Computed values

(-111)-oriented HfF<sub>4</sub> surface, reaction HfH* + F* + H2(g) → HfH2* + HF(g) at a top Hf atom (originally bonded to 6 F), 1.78 nm² supercell | RPBE//r²SCAN+rVV10 (remark: not checked against measurements) | reaction energy of the ligand's uptake: 2.03 eV
F-covered monoclinic HfO<sub>2</sub>(-111), 18.3 F atoms/nm², reaction Hf* + PEt3(g) → Hf(PEt3)* at a top Hf atom (originally bonded to 6 F; already out on the surface, 6.3 Å from its lattice site), rebuilt surface structure, A<sub>cell</sub> = 1.31 nm² | RPBE//r²SCAN+rVV10 (remark: not checked against measurements; the surface has many rebuilt forms, and lower ones may exist; the surface is metastable, as it has a lower form) | reaction energy of the ligand's uptake: -0.31 eV